Calculated properties

Q: What does DFT-PBEsol give for the band of the Hf-Si stretch of Si bonded to three Ge and Hf (mixed with the motion of the slab's own bonds; one mode per cell) at the reacting site after the step Si-H* + HfCl4 → Si-HfCl3* + HCl on Si0.5Ge0.5(100)-(2×1):H (one H bonded to each dimer atom) (1.2 nm² supercell) (remark: one random arrangement of the alloy; the product may have lower forms)?
A: The bond length averaged over the stretching bonds is 2.637 Å.

Q: What does a mean-field microkinetic model on RPBE//rev-vdW-DF2 (worse than guessing on published processes) give for thermal ALD of MoSi2 on Mo/Si-terminated tetragonal MoSi2(110) from MoBr4, then SiH4 (doses: 10 Pa for 2 s then 100 Pa for 10 s, with 5 s purges) (remark: this model missed its lab check; growth from the precursor alone may be false; a dose's limit may be the assumed depth at some temperatures)?
A: The T_min of the ALD window (scan range 50–400 °C) is 200 °C and the upper temperature limit of the ALD window (scanned from 50 to 400 °C) is 400 °C.

Q: What does optB88-vdW//rev-vdW-DF2 give for the reaction Cu(acac)* + H* → Cu* + Hacac* on Al/Cu-terminated θ-CuAl2(101) (Hacac: acetylacetone (enol), acac: acetylacetonate) (remark: this method puts whole depositions too far uphill)?
A: The energy of reaction with all species adsorbed separately is 0.75 eV.

Q: What does DD-PBE0 on HSE06 geometries give for silicon-site carbon neighboring oxygen-site sulfur in alpha-quartz O2Si (space group P3221) (q = -1, S = 1/2, approximately C1 symmetry) (remark: a lower, rearranged state exists)?
A: The net spin magnetization summed over all C sites is 0.68 electrons, the net spin magnetization summed over all O sites is 0.29 electrons, the net spin magnetization summed over all S sites is 0.00 electrons and the net spin magnetization summed over all Si sites is 0.03 electrons.

Task: estimate the ωB97X-D3(BJ) result for the bimolecular gas-phase insertion step SiH2 + MoBr4 → Mo(SiH2Br)Br3.
Answer: Hirshfeld charge on Mo in the product 0.41 e and Hirshfeld charge on Si in the product 0.14 e

Task: estimate the r²SCAN-D4//ωB97X-D3(BJ) result for the gas-phase ligand exchange Rh(hfac)(CO)2 + SiH3N(CH3)2 → Rh(N(CH3)2)(CO)2 + SiH3OC(CF3)(CHC(CF3)(O)) (hfac: hexafluoroacetylacetonate) (remark: not checked against measurements).
Answer: H(products) − H(reactants) at 298 K 136.8 kJ mol⁻¹

Q: What does r²SCAN on r²SCAN+rVV10 geometries give for intact adsorbed TaCl5 on bare GaAs(110) (coverage 0.74 per nm²)?
A: The change in vacuum level on adsorption (after minus before) is 0.20 eV.

Task: estimate the ωB97X-D3(BJ) result for an intermediate of the gas-phase insertion NbF5 + SiHCl → Nb(SiHClF)F4 (singlet, with both the old and the new bonds, off the path).
Answer: Nb–F distance (bond broken in the reaction) 2.17 Å, MBO(Nb–F) for the bond broken during the reaction 0.31, d(Nb–Si) for the bond formed by the reaction 3.05 Å, niobium-silicon bond order from Mayer analysis for the bond that the reaction forms 0.25, d(Si–F) for the bond formed by the reaction 1.77 Å and silicon-fluorine bond order from Mayer analysis for the bond that the reaction forms 0.67

Q: What does r²SCAN+rVV10//rev-vdW-DF2 give for the reaction AlH3(N(CH3)3)* → AlH2(N(CH3)3)* + H* on Al-terminated Al3Ta(110) precovered with 7.2 Cl per nm² (1.4 nm² surface supercell) (remark: the same calculation in rev-vdW-DF2 missed its lab check on clean surfaces' barriers; the layer has a lower arrangement that the search missed; the surface itself rearranges; may include a further rebuilding of the surface)?
A: The E_a,app (from the gas-phase reactant) is -1.73 eV.

Q: What does rev-vdW-DF2 give for the reaction Sc(N(CH3)2)3* → Sc(N(CH3)2)2* + N(CH3)2* on Al/Sc-terminated Al3Sc(111) precovered with 3.4 CH3CH(CH2)CH3 per nm² (2.03 nm² surface supercell) (remark: this method missed its lab check on clean surfaces' barriers; the saddle has no imaginary mode on a rigid slab; it binds differently on the clean surface)?
A: The E_TS(covered) − E_TS(clean), both relative to the gas phase is 2.63 eV.

Q: What does r²SCAN+rVV10 give for a bilayer of GaSe-type Ga2SSe (S-Ga-Ga-Se from the bottom) on GaSe with its upper layer shifted 7/12 of the cell's long diagonal from AbbA AbbA stacking (sites lettered from the bottom, anions in capitals, strained to a common lattice, AbbA BccB is at 1/3) (remark: not checked against measurements)?
A: The stacking energy relative to AbbA BccB is 9.27 meV per unit cell, the interlayer separation measured between the facing planes of atoms is 3.303 Å and the potential step (top vacuum minus bottom vacuum) is 216.1 mV.

Q: What does PBE0-D3(BJ) on r²SCAN+rVV10 geometries give for the reaction Sr-O + NH3 → Sr-NH2 + H-O of one molecule with one Sr-O bond in non-crystalline SrTiO3 (one reaction site selected for a low transition state, bond length 2.54 Å, 6 O on the attacked Sr, 1 Ti and 3 Sr on the leaving O, angles to that bond at O of 98°, 109° and 133°) (remark: a learned potential made the glass; the attacked bond doesn't fully break)?
A: The calculated supercell bandgap at the Γ point in the transition state is 5.34 eV and the calculated cell bandgap at the Γ point after the reaction is 5.24 eV.

Task: estimate the ωB97M-V/SMD//B3LYP-D4 result for the aqueous MoO2(OH)-OMoO2OH + H3PO4 reaction (Mo–O cleavage, MoO3 cluster model) (3 additional explicit H₂O, etchant at 1 mol L⁻¹, path starting with binding of the new group at the metal center) (remark: this method missed its lab check; the change with temperature is unreliable; the metal has fewer neighbors than in many solids, so may react far more easily than its film; the metal may hold too few waters; ωB97M-V's barriers on metals are below measured ones; forms with a further bridge, which can be much lower, were left out).
Answer: free energy of activation ΔG_act (80 °C, max. rise from reactants or any prior minimum) 35.8 kJ mol⁻¹, log10 of the per-bond transition state theory rate in s⁻¹ at 80 °C in 1 M etchant 7.6, free energy of activation ΔG_act (160 °C, max. rise from reactants or any prior minimum) 53.5 kJ mol⁻¹ and log10 of the per-bond transition state theory rate in s⁻¹ at 160 °C in 1 M etchant 6.5

Q: What does r²SCAN ΔSCF on HSE06 geometries give for an O atom (bonded to 3 Hf at 2.00 to 2.17 Å; 3.5 Å from the defect's centre; 2.9 Å into the amorphous HfO2 from the interface) at an O vacancy with added H (charge +3; 0.5 Å into the amorphous HfO2 from the interface) in a stack of HfO2 on (001) silicon (remark: atoms' shifts narrowly missed their lab check; one small model of the interface; includes a wider rearrangement of the stack; atoms move off their sites; the passivant doesn't stay bonded at the defect)?
A: The XPS binding-energy shift of O 1s from the same atom's defect-free value is 0.99 eV.

Task: estimate the HISS result for W on Hf's site near the interface of monoclinic HfO2(001) on amorphous SiO2 (1.1 Å into the monoclinic HfO2 from interface 2, at a site bonded to 7 O, Fermi level at the VBM of monoclinic HfO2, against bcc W and hcp Hf) (remark: one site in one model; includes a wider rearrangement of the stack; a hybrid's energy for a metal is a doubtful reference; not checked against measurements).
Answer: E^f (q = -2) 18.43 eV and E^f (q = -3) 24.83 eV

Q: What does LAK on r²SCAN geometries give for a Zn atom (bonded to 4 O; 3.46 Å from the defect) at an O vacancy holding one H (charge +1; as H on metal; the missing O was bonded to 1 In, 1 Ga and 1 Zn; nearest metals Ga at 1.8 Å, Zn at 2.3 Å, In at 2.6 Å, Ga at 3.2 Å and Zn at 3.3 Å) in non-crystalline In–Ga–Zn oxide with [In]:[Ga]:[Zn] = 1:2:1 (remark: such values missed their lab check; a learned potential made the glass; the sign means little, as η is near 1)?
A: The ⁶⁷Zn quadrupole coupling constant (C_Q) is -19.7 MHz.

Q: What does PBE0-D3(BJ)//ωB97X-D3(BJ) give for the gas-phase dissociative ionization e⁻ + Mo(CO)5(py) → Mo(CO)4(py) + CO⁺ + 2 e⁻ (py: pyridine) (remark: not checked against measurements)?
A: The thermodynamic threshold energy at 0 K is 15.61 eV.

Q: What does DFT-r2SCAN give for B on C's site next to B on Si's site in 3C-SiC (space group F-43m) (3C polytype, charge 0, C3v symmetry, atom: the defect's B nearest to C, with 3 C as neighbours)?
A: The on-site force constant along the stiffest axis (all other atoms fixed) is 21.7 eV/Å², the on-site force constant along the intermediate principal axis (all other atoms fixed) is 21.6 eV/Å² and the minimum principal value of the onsite force-constant tensor Φ_ii (all other atoms clamped) is 14.1 eV/Å².

Task: estimate the harmonic transition-state theory on RPBE//rev-vdW-DF2 result for the reaction Al(N(CH3)2)(acac)* → Al(N(CH3)2)* + acac* on Al-terminated Ni2Al3(10-11) (acac: acetylacetonate).
Answer: log10 of the forward rate constant in s⁻¹ at 200 °C 1.2, log10 of the forward rate constant in s⁻¹ at 300 °C 3.4, log10 of the forward rate constant in s⁻¹ at 400 °C 5.0 and log10 of the reverse rate constant in s⁻¹ at 300 °C, per site at unit coverages 4.8

Task: estimate the ωB97M-V//ωB97X-D3(BJ) result for the gas-phase abstraction Ni(dmap)2 + CH3 → Ni(CH3N(CH3)CH2CH(CH2)O)(dmap) + CH4 (dmap: 1-dimethylamino-2-propoxide).
Answer: κ_Eckart (highest TS, 100 °C) 12, κ_Eckart (highest TS, 200 °C) 4.2, κ_Eckart (highest TS, 300 °C) 2.6 and κ_Eckart (highest TS, 400 °C) 2

Q: What does DFT-HSE06 give for zinc-site copper neighboring zinc-site lithium in B4 OZn (charge -1, spin 1/2, about Cs symmetry, nucleus: O with 3 Zn at 1.96 to 1.97 Å and 1 Cu at 2.01 Å, 2.01 Å from the atom with the most spin, mean of 2 alike) (remark: the sign means little, as η is near 1)?
A: The C_Q(¹⁷O) is 0.61 MHz and the η_Q is 0.91.

Q: What does DFT-PBEsol give for cubic zinc-blende ZnO with Sn substituted on 4.17% of the cation sites and 4.17% of the cation sites left vacant for charge compensation (fully relaxed, single Zn44Sn2O48 SQS) (remark: not checked against measurements)?
A: The total energy relative to the wurtzite structure is 21.5 meV per formula unit.

Q: What does DFT-r2SCAN give for antimony-site tellurium in zinc-blende GaSb (space group F-43m) (in the q = +1 charge state) (remark: such values missed their lab check, which had only other elements; one k-point can split like atoms by about 0.3 eV)?
A: The ΔE_B(Ga 2p) relative to the perfect crystal (initial state, mean of 4 atoms 2.8 Å from the defect centre) is 0.52 eV, the ΔE_B(Sb 3d) relative to the perfect crystal (initial state, mean of 9 atoms 4.3 Å from the defect centre) is 0.22 eV and the ΔE_B(Sb 3d) relative to the perfect crystal (initial state, mean of 2 atoms 4.4 Å from the defect centre) is 0.22 eV.

Q: What does DFT-PBEsol give for the band of the Sn-O stretch of O bonded to Hf and two Sn (mixed with the skeletal bend at Hf bonded to three Cl and three O; skeletal bend at Sn bonded to six O; one mode per cell) at the reacting site after the step HfCl4 → HfCl3* + Cl* on rutile-phase SnO2(110), clean (1.3 nm² supercell) (remark: not checked against measurements; the product may have lower forms; less sure, as it couples to atoms that were held)?
A: The surface-normal component of the infrared intensity per cell is 28 km/mol.

Q: What does DFT-PBEsol give for the band of the symmetric C-H stretch of CH3 bonded to C (2 modes per cell) at the reacting site after the step Ru(dmbd)(CO)3 → Ru(dmbd)(CO)2* + CO (dmbd = 2,3-dimethylbutadiene) on hydroxylated α-Al2O3(0001), with 15.3 bridging OH per nm² (1.4 nm² cell) (remark: such values missed their lab check in r2SCAN+rVV10; the product may have lower forms)?
A: The intensity-weighted mean harmonic frequency is 2949 cm⁻¹.

Task: estimate the DFT-r2SCAN result for an O atom (bonded to 3 In and 1 Zn; 3.23 Å from the defect) at an O vacancy (charge +2; the missing O was bonded to 1 In and 3 Zn; nearest metals Zn at 1.8 Å, Zn at 2.0 Å, In at 2.7 Å, Zn at 2.7 Å and In at 3.3 Å) in amorphous ternary oxide containing indium and zinc in a mole ratio of 2 to 1 (remark: such values missed their lab check; a learned potential made the glass).
Answer: ¹⁷O NMR quadrupolar coupling parameter C_Q -2.88 MHz and asymmetry parameter η of the electric field gradient tensor 0.35

Task: estimate the DFT (LDA) result for an anatase TiO2 supercell of 16 formula units with 1 Nd and 1 Ta substituting for Ti (stress-free Pm cell, most stable ordering found, in the frame of the ideal anatase cell with a ≤ b) (remark: not checked against measurements; functionals disagree on whether it's polar; includes local shifts around the defects).
Answer: avg. Ti polar shift ∥ a 0.020 Å, mean polar displacement Δ_Ti along b 0.000 Å and average c-axis polar displacement of titanium atoms 0.031 Å

Task: estimate the RPBE//rev-vdW-DF2 result for CH3OH* dissociation to CH3O* + H* on CH2CHCHCH2/Mo(110) with 1.8 CH2CHCHCH2 species/nm² (1.12 nm² surface supercell) (remark: the layer has a lower arrangement that the search missed; any barrier to entering the layer is left out).
Answer: E_a,app (from the gas-phase reactant) 0.22 eV

Task: estimate the harmonic transition-state theory on r²SCAN+rVV10//rev-vdW-DF2 result for formation of cyclo[C(CHCH)CHCHCHCH]* and O* from cyclo[C(CHCHO)CHCHCHCH]* on the Rh(100) facet (remark: the same calculation in rev-vdW-DF2 missed its lab check on barriers).
Answer: log10 of the forward rate constant in s⁻¹ at 200 °C -1.4, log10 of the forward rate constant in s⁻¹ at 300 °C 1.1, log10 of the forward rate constant in s⁻¹ at 400 °C 2.8, log10 of the reverse rate constant in s⁻¹ at 300 °C, per site at unit coverages -0.5 and log10 of the reaction probability per gas-surface collision at 300 °C 0.0

Q: What does r²SCAN on HSE06 geometries give for substitutional zinc neighboring interstitial lithium in Si-I (charge 0, spin 1/2, about C1 symmetry, nucleus: Si with 4 Si at 2.36 to 2.37 Å, 7.69 Å from the atom with the most spin) (remark: probably depends on the cell's size)?
A: The integrated spin magnetization in the atom's Voronoi volume is 0.021 electrons.

Task: estimate the HSE06 on r²SCAN geometries result for an O atom (bonded to 3 In; 3.34 Å from the defect) at interstitial H (charge -1; as a hydroxyl; nearest metals In at 2.4 Å, In at 2.6 Å, In at 2.8 Å, In at 2.8 Å and In at 3.5 Å) in amorphous ternary oxide containing indium and gallium in a mole ratio of 3 to 1 (remark: such values missed their lab check; a learned potential made the glass; it may ionize in a larger cell; metals trap two of the electrons, and in HSE06 such forms are almost never as stable as charge +1; includes a lasting rearrangement of the glass).
Answer: ¹⁷O NMR quadrupolar coupling parameter C_Q 5.47 MHz

Task: estimate the r²SCAN molecular dynamics result for one impact of a neutral 5 eV H atom on reconstructed β-Si3N4(0001) without any termination (perpendicular impact on a slab at 0 K, lateral offsets of 1.78 Å from N lying 0.8 Å below the uppermost host atom and 0.46 Å from Si lying 1.9 Å below it, depth negative above that atom) (remark: one trajectory, not a mean).
Answer: total kinetic energy of the slab atoms after 67.6 fs 0.22 eV